Computed values

When tetragonal CaSiAs$_{2}$ [I$\bar{4}$2d, tetragonal] is calculated with r2SCAN, the effective mass of electrons is 0.46 mₑ.